Crystal, Case, Functional, Remark, Segregation energy from a substitutional site in bulk Mo (negative if bound) (most stable site) [eV]
Mo Σ7 (321)[-111] symmetric tilt GB (bcc) containing Mg, 1 solute atom per 0.93 nm², RPBE, the same calculation in r2SCAN missed its lab check, -0.51